DFT results

Within rev-vdW-DF2, the decomposition of adsorbed Mo((CH3)3CNH2)(NH) to adsorbed Mo(NH) and (CH3)3CNH2 on the (001) surface of β-Mo2N terminated by molybdenum and nitrogen (remark: this method puts whole depositions too far uphill; the program warned about an electronic state) is found to have a reaction energy with each species adsorbed separately of 0.21 eV.
Within HSE06+D3(BJ)//r²SCAN+rVV10, a 6-atom cluster of gold on an α-cristobalite SiO2(101) slab terminated with 4.9 single silanols nm⁻² (minimum-energy configuration found, non-reacted with the surface) (remark: the same calculation in r2SCAN+rVV10 missed its lab check) is found to have an E_b/n relative to isolated adatoms (positive = attractive) of 1.79 eV, an energy released per atom on forming the adsorbed cluster from free gas-phase atoms (positive if exothermic) of 2.13 eV and a fragmentation energy into adsorbed clusters of 4 and 2 atoms of 1.86 eV.
Within r²SCAN, substitutional W on the Mo site at a stacking fault on the (110) plane in tetragonal molybdenum disilicide (I4/mmm, No. 139) (R = 1/4[1-11]) (remark: not checked against measurements) is found to have an E_seg at the site nearest the fault plane, negative for binding of 0.065 eV and an E_seg at the most stable site near the fault, negative for binding of 0.001 eV.
Within r²SCAN ΔSCF, an O atom (neighbours Zn at 1.99 Å (which has 5 O), In at 2.01 Å (4 O), In at 2.07 Å (5 O); 2.66 Å from the defect) at an O vacancy holding one H (charge +1; as H on metal; the missing O was bonded to 2 In and 1 Ga; nearest metals Ga at 1.6 Å, In at 2.1 Å, In at 2.9 Å, In at 3.1 Å and Ga at 3.2 Å) in amorphous In-Ga-Zn oxide (In:Ga:Zn = 4:2:3) (remark: not checked against measurements; a learned potential made the glass; without the cell's charged background, about 0.2 eV higher per unit of positive charge) is found to have an O 1s BE shift vs. mean O BE of the defect-free film of -0.36 eV.
An O atom (bonded to 1 In, 1 Ga and 1 Zn; to 1 In, 1 Ga and 2 Zn without the defect; 1.64 Å from the defect) at interstitial H (charge +1; as a hydroxyl; nearest metals Zn at 2.4 Å, Zn at 2.5 Å, Zn at 2.7 Å, In at 3.1 Å and Ga at 3.4 Å) in amorphous InGaZnO4 of low density (5.53 g/cm³) was studied in LAK on r²SCAN geometries (remark: such values missed their lab check; a learned potential made the glass; includes a lasting rearrangement of the glass; the sign means little, as η is near 1), where its ¹⁷O quadrupole coupling constant (C_Q) equals 2.95 MHz.
the gas-phase ligand exchange BBr3 + AlCl3 → BBr2Cl + AlBrCl2 was studied in r²SCAN-D4//ωB97X-D3(BJ) (remark: not checked against measurements), where its molar reaction enthalpy Δ_rH at T = 298 K equals -9.2 kJ/mol.
the forward reaction of the aqueous equilibrium HF + [SiH2(BH3)(SiH2OH)]⁻ ⇌ SiH2F(OH) + [SiH3(BH3)]⁻ (un-ionized molecules at 1 M in pure water, without explicit solvation) was studied in ωB97M-V/C-PCM//B3LYP-D4 (remark: ωB97M-V favors borates' fluorination far too much, to judge by measurements; continuum solvation is poor at so high a charge), where its Gibbs free energy of reaction at 25 °C equals -149.6 kJ/mol.
Within r²SCAN-D4/SMD//B3LYP-D4 with no outer waters, the aqueous conversion of [Zn(C2H4NO2)2(H2O)2] (octahedral, singlet, ligand bound by 2 amine N and 2 carboxyl O) to [Zn(C2H4NO2)2] (tetrahedral, singlet, ligand bound by 2 amine N and 2 carboxyl O) (balanced by liquid water; ligand, in any protonation state: glycinate) (remark: not checked against measurements) is found to have a standard Gibbs free energy change at 25 °C of 0.0 kJ/mol.
Within HSE06+rVV10 on r²SCAN+rVV10 geometries, isolated Pt atom on a suspended pristine 1H-MoTe2 monolayer (remark: the same calculation in r2SCAN+rVV10 missed its lab check) is found to have a maximum binding energy over all sites, relative to the free atom (positive = bound) of 4.39 eV and a saddle-point energy for passing through, measured from the free-atom limit of -2.52 eV.
Within transition-state theory on rev-vdW-DF2//r²SCAN+rVV10, the reaction MeSO3H → O3SMe* + H* (by O-H scission; MeSO3H = methanesulfonic acid) on amorphous Al2O3 film surface with an areal OH density of 7.2/nm² (A = 1.11 nm², P = 10 Pa) (remark: this method missed its lab check on sticking probabilities; no saddle was found; one patch of a glass that a learned potential made; the product can fall back, so it assumes a further step that takes 1 s; the slab has a lower form) is found to have a common logarithm of the net per-site reaction rate in s⁻¹ at 150 °C, competition from other reactions ignored of 2.6, a common logarithm of the net per-site reaction rate in s⁻¹ at 250 °C, competition from other reactions ignored of -0.7, a common logarithm of the net per-site reaction rate in s⁻¹ at 350 °C, competition from other reactions ignored of -2.9 and a common logarithm of the net per-site reaction rate in s⁻¹ at 450 °C, competition from other reactions ignored of -4.5.
Within r²SCAN+rVV10//rev-vdW-DF2, the reaction Ru(tmm)* → Ru* + tmm* on Ru(0001) (tmm: trimethylenemethane) (remark: this method puts whole depositions too far uphill) is found to have a reaction energy with each species adsorbed separately of -0.25 eV.
TiO2 in the anatase structure ((100) film at -0.5% biaxial strain, space group Imma, the ideal anatase cell's axes, single domain at 0 K and fixed strain) was studied in r²SCAN+rVV10 with PBEsol's Born charges and ε∞ (remark: this method missed its lab check), where its ΔD/(ε_0 ΔE) normal to the film between E = ±1 MV/cm equals 60.3, its out-of-plane induced polarization at 1 MV/cm equals 5.25 μC cm⁻² and its ESD (1 MV/cm, field normal to film) equals 2.61 J/cm³.
Within HSE06 ΔSCF, an O atom (bonded to 2 Si at 1.64 Å with an angle of 134°; 2.7 Å from the defect's centre; 0.2 Å into the amorphous SiO2 from the interface) at a regular Si-Si bond with added H (charge +1; 1.2 Å into the Si from the interface) in a stack of nitrided SiO2/Si(001) (remark: atoms' shifts narrowly missed their lab check; one small model of the interface) is found to have an O 1s binding energy shift relative to the average inside the defect-free amorphous SiO2 of 0.03 eV.
Within PBEsol on r²SCAN+rVV10 geometries, an M-phase (P21/c) Hf0.5Zr0.5O2 (111) film with 5 layers of metal ions and vacuum on both sides (Hf and Zr ordered in alternating planes, 2 × (O → 2 F) per face per 49 Å² surface cell) (remark: not checked against measurements) is found to have a surface energy γ (mean of both faces, relative to the crystal and free HF and H2O at 0 K) of 0.1 J/m^2, a total energy referenced to the monoclinic (P21/c) bulk crystal and isolated HF and H2O at T = 0 K of 17.9 meV per cation, a reaction energy ΔE_r of the pristine film with HF, releasing H2O, per O replaced by 2 F (negative if favourable) of -1.958 eV and a magnitude of the vacuum potential step across the slab of 0.05 eV.
Within r²SCAN+rVV10, rutile-type TiO2 with 1 Ge substituted for Ti per 8 formula units (biaxially strained (110) film, ε = 0%, space group C2/m) (remark: not checked against measurements; for one orientation of the dopants) is found to have a CN_eff(Ge) of 6, a largest deviation of Ge from its ideal lattice site of 0.00 Å and a largest deviation of O from its ideal lattice site of 0.06 Å.
Within CCSD(T)//ωB97X-D3(BJ), the gas-phase electron-impact dissociative ionization e + TiFCl → TiCl⁺ + F + 2e (remark: not checked against measurements) is found to have a 0 K thermochemical limit for the reaction of 13.55 eV.